First-principles data

LaYGa2Al2 in P-3m1, (11-20) surface, 8.6 Å film by r2SCAN+SOC => near-Fermi-level density of states (DOS, window half-width ≈ 0.2 eV) 0.520 states/eV per atom
Mo₅Ta₄Ti (110) in P4/mmm, 4.5 Å thick film by r2SCAN meta-GGA (remark: doubtful) => near-Fermi-level density of states (DOS, window half-width ≈ 0.2 eV) 1.381 states/eV per atom
Nb6PtGa in I4/mmm, (100) surface, 9.5 Å film by HSE12s (remark: doubtful) => near-Fermi-level density of states (DOS, window half-width ≈ 0.2 eV) 0.929 states/eV per atom
Ge₂Si₂C (100) in Imm2, 7.1 Å thick film by OFR2 (remark: doubtful: the cells may differ in a second way, such as a distortion that only some of them made, so their differences needn't come from the stated change) => near-Fermi-level density of states (DOS, window half-width ≈ 0.2 eV) 0.241 states/eV per atom
Zn₆Ir₂Mg (11-20) in R-3m, 10.9 Å thick film by HSE06 hybrid DFT => near-Fermi-level density of states (DOS, window half-width ≈ 0.2 eV) 0.270 states/eV per atom
Mg8In3 in C2/m, (100) surface, 14.4 Å film by r2SCAN meta-GGA => near-Fermi-level density of states (DOS, window half-width ≈ 0.2 eV) 0.399 states/eV per atom
SnCuCa (10-10) in P-62m, 19.1 Å thick film by optB88-vdW => near-Fermi-level density of states (DOS, window half-width ≈ 0.2 eV) 0.505 states/eV per atom
MoAs2 in C2/m, (110) surface, 12.1 Å film by HSE06 hybrid DFT => near-Fermi-level density of states (DOS, window half-width ≈ 0.2 eV) 0.370 states/eV per atom
Zn₃Ta (0001) in P6₃/mmc, 15.5 Å thick film by optB86b-vdW => near-Fermi-level density of states (DOS, window half-width ≈ 0.2 eV) 0.587 states/eV per atom
Al₂Cu₂Pt (11-20) in P3m1, 8.1 Å thick film by HSE06 hybrid DFT => near-Fermi-level density of states (DOS, window half-width ≈ 0.2 eV) 0.348 states/eV per atom
InCo₂Nb₂ (101) in P4/mbm, 8.4 Å thick film by HISS => near-Fermi-level density of states (DOS, window half-width ≈ 0.2 eV) 0.305 states/eV per atom
PdZn5, (010) film, about 12 Å thick, with In for the outermost Zn by r2SCAN meta-GGA => near-Fermi-level density of states (DOS, window half-width ≈ 0.2 eV) 0.279 states/eV per atom
NiPd, (001)-oriented film, approximately 9 Å thick, {311} in cubic notation by DFT (PBEsol) => near-Fermi-level density of states (DOS, window half-width ≈ 0.2 eV) 1.506 states/eV per atom, spin polarization ratio near the Fermi energy -75.52 %, largest single-site spin moment (m_max) 0.825 μ_B
Ge₄C (11-20) in R-3m, 3.7 Å thick film by r2SCAN meta-GGA => near-Fermi-level density of states (DOS, window half-width ≈ 0.2 eV) 0.528 states/eV per atom
ZnCu₂Au (100) in I4/mmm, 3.8 Å thick film by r2SCAN meta-GGA (remark: doubtful: the k-mesh, or the interpolation on it, may be too coarse) => near-Fermi-level density of states (DOS, window half-width ≈ 0.2 eV) 0.423 states/eV per atom
Pt₂YMgSi₂ (11-20) in P-3m1, 4.2 Å thick film by DFT (PBEsol) => near-Fermi-level density of states (DOS, window half-width ≈ 0.2 eV) 0.645 states/eV per atom
L21 AlNi₂Hf (110), 10.6 Å thick film by TM => near-Fermi-level density of states (DOS, window half-width ≈ 0.2 eV) 0.615 states/eV per atom
Ni₇As₂Te (100) in I4/mmm, 3.8 Å thick film by DFT (PBEsol) => near-Fermi-level density of states (DOS, window half-width ≈ 0.2 eV) 0.800 states/eV per atom
Zr4N3 in I4/mmm, (100) surface, 9.1 Å film by r2SCAN+D3(BJ) => near-Fermi-level density of states (DOS, window half-width ≈ 0.2 eV) 0.534 states/eV per atom
Pd₃VTi₄ (110) in P4/mmm, 10.2 Å thick film by GAM (remark: doubtful) => near-Fermi-level density of states (DOS, window half-width ≈ 0.2 eV) 1.193 states/eV per atom, spin polarization ratio near the Fermi energy 13.48 %, largest single-site spin moment (m_max) 1.911 μ_B
Al₂Ru₃Ti (110) in P4/mmm, 8.5 Å thick film by r2SCAN+D3(BJ) => near-Fermi-level density of states (DOS, window half-width ≈ 0.2 eV) 0.661 states/eV per atom
Au₂Pd₅V in I4/mmm by SOGGA => near-Fermi-level density of states (DOS, window half-width ≈ 0.2 eV) 0.793 states/eV per atom
Ga₂NbZr₃C₂ in P3m1 by r2SCAN meta-GGA => near-Fermi-level density of states (DOS, window half-width ≈ 0.2 eV) 0.343 states/eV per atom
Pd₂ScMg₂ (11-20) in P-3m1, 9.0 Å thick film by DFT (PBEsol) => near-Fermi-level density of states (DOS, window half-width ≈ 0.2 eV) 0.579 states/eV per atom